DFT results

Formula	Case	Theory	Remark	Result
(NH2 + H)/AlN(10-10) at full coverage (one NH2 atop each surface Al, one H atop each surface N)	band of the antisymmetric Al-N stretch of NH bonded to three Al (one mode per cell) at the reacting site before the step N-H* + MoO2Cl2 → N-MoO2Cl* + HCl, 0.9 nm² cell	rev-vdW-DF2	not checked against measurements; less sure, as it couples to atoms that were held	IR intensity per cell from the dynamic dipole normal to the surface 0.3 km/mol
TiN(111) (1 ML NH on the next-layer N sites)	band of the antisymmetric Ti-N stretch of N bonded to Mo and three Ti (mixed with the antisymmetric Ti-N stretch of NH bonded to three Ti; Mo-Cl stretch of Cl bonded to Mo; one mode per cell) at the reacting site after the step N-H* + MoO2Cl2 → N-MoO2Cl* + HCl, 0.9 nm² cell	r2SCAN+rVV10	not checked against measurements; an idealized termination; the product may have lower forms; less sure, as it couples to atoms that were held	IR intensity per cell from the dynamic dipole normal to the surface 6.2 km/mol
α-Al2O3(0001) (hydroxylated, bridging OH: 15.3 nm⁻²)	band of the bend of OH bonded to two Al (the highest in wavenumber of 3 such; one mode per cell) at the reacting site after the step O-SiMe3* + Al2Me6 → O-Al2Me5* + SiMe4 (earlier: SiMe3(NMe2) binds at O-H and loses NMe2 as HNMe2), 1.4 nm² cell	rev-vdW-DF2	not checked against measurements; the product may have lower forms	IR intensity per cell from the dynamic dipole normal to the surface 4.8 km/mol
hydroxylated MgO(111) with 13.1 bridging OH groups per nm²	band of the symmetric C-H stretch of CH3 bonded to N (one mode per cell) at the reacting site after the step O-H* + Hf(NMe2)4 → O-Hf(NMe2)3* + HNMe2, 0.9 nm² cell	PBEsol	not checked against measurements; the product may have lower forms; rough, from few k-points	integrated IR absorption intensity per cell, summed over both in-plane polarisations 26 km/mol
otherwise bare Si(001)-2×1	band of the bend of SiH bonded to two Si and Sn (the higher in wavenumber of 2 such; one mode per cell) at the reacting site before the step H* + H* → H2(g) (at the two atoms of one dimer (Si-H and Sn-H)), 2.4 nm² cell	r2SCAN+rVV10	not checked against measurements	IR intensity per cell from the dynamic dipole normal to the surface 0.0 km/mol
α-cristobalite SiO2(101) slab bearing 4.9 single silanols (≡Si-OH) per square nanometer of surface	band of the O-H stretch of hydrogen-bonded OH bonded to Hf and Si (one mode per cell) at the reacting site after the step O-SiMe3* + HfCl4 → O-HfCl3* + SiMe3Cl (earlier: SiMe3(NMe2) binds at O-H and loses NMe2 as HNMe2), 1.6 nm² cell	r2SCAN+rVV10	not checked against measurements; the product may have lower forms	IR intensity per cell from the dynamic dipole normal to the surface 0.1 km/mol
bare Mo(110)	band of the in-plane vibration of H bonded to three Mo (mixed with the up-and-down vibration of H bonded to three Mo; the higher in wavenumber of 2 such; one mode per cell) at the reacting site before the step OMe* + H* → MeOH (earlier: MeOH dissociates at a bond to H), 1.1 nm² cell	PBEsol	not checked against measurements	IR intensity per cell from the dynamic dipole normal to the surface 0.3 km/mol
bare Ru(0001)	band of the symmetric C-H stretch of CH3 bonded to C (one mode per cell) at the reacting site before the step Et* → CH2=CH2* + H* (earlier: Et is adsorbed alone), 1.0 nm² cell	rev-vdW-DF2	not checked against measurements	IR intensity per cell from the dynamic dipole normal to the surface 16 km/mol
pristine Ir(111)	band of the symmetric B-F stretch of F bonded to B (one mode per cell) at the reacting site before the step F* + BF2* → BF3 (earlier: BF3 dissociates at its bond to F), 1.0 nm² cell	rev-vdW-DF2	not checked against measurements	IR intensity per cell from the dynamic dipole normal to the surface 160 km/mol
fluorinated rutile TiO2(110), with 5.2 terminal F and 5.2 bridging F per nm²	band of the Ti-F stretch of F bonded to Ti (one mode per cell), 1.1 nm² cell	r2SCAN+rVV10	not checked against measurements; one of several forms of this termination	IR intensity per cell from the dynamic dipole normal to the surface 390 km/mol
amorphous HfO2 with 6.7 OH per nm²	band of the bend of OH bonded to two Hf (the highest in wavenumber of 6 such; one mode per cell) at the reacting site before the step O-H* + O-HfCl3* → (O)2HfCl2* + HCl (earlier: HfCl4 binds at O-H and loses Cl as HCl), 1.2 nm² cell	rev-vdW-DF2	not checked against measurements; one small patch, and a learned potential made the glass	IR intensity per cell from the dynamic dipole normal to the surface 5.2 km/mol
bare Ge(100), with buckled dimers (p(2×2))	band of the Ge-N stretch of N bonded to two C and Ge (mixed with the motion of the slab's own bonds; the lower in wavenumber of 2 such; one mode per cell) at the reacting site after the step Hf(NEtMe)4 → Hf(NEtMe)3* + NEtMe*, 1.3 nm² cell	rev-vdW-DF2	not checked against measurements; the product may have lower forms	IR intensity per cell from the dynamic dipole normal to the surface 1.2 km/mol
β-Si3N4(0001) with 6.0 OH and 6.0 NH per nm²	band of the rock of CH3 bonded to N (mixed with the antisymmetric deformation of CH3 bonded to N; the highest in wavenumber of 3 such; 3 modes per cell) at the reacting site after the step O-H* + Hf(NMe2)4 → O-Hf(NMe2)3* + HNMe2, 1.5 nm² cell	rev-vdW-DF2	not checked against measurements; the product may have lower forms	IR intensity per cell from the dynamic dipole normal to the surface 12 km/mol
Si0.5Ge0.5(100) surface with OH on the dimer Si and H on the dimer Ge, in a zigzag pattern along each row	band of the Si-O stretch of O bonded to Hf and Si (mixed with the Hf-O stretch of O bonded to Hf and Si; one mode per cell) at the reacting site after the step O-H* + HfCl4 → O-HfCl3* + HCl, 1.2 nm² cell	PBEsol	not checked against measurements; one random arrangement of the alloy; the product may have lower forms	IR intensity per cell from the dynamic dipole normal to the surface 270 km/mol
bare GaN(10-10)	band of the C-H stretch of CH3 bonded to N (one mode per cell) at the reacting site after the step Hf(NMe2)4 → Hf(NMe2)3* + NMe2*, 1.0 nm² cell	rev-vdW-DF2	not checked against measurements; the product may have lower forms	IR intensity per cell from the dynamic dipole normal to the surface 0.0 km/mol
bare Rh(111)	band of the antisymmetric Rh-N stretch of NH2 bonded to two Rh (2 modes per cell) at the reacting site after the step N2H4 → NH2* + NH2* (N2H4 dissociates at its N-N bond), 1.0 nm² cell	r2SCAN+rVV10	not checked against measurements; the product may have lower forms	IR intensity per cell from the dynamic dipole normal to the surface 0.0 km/mol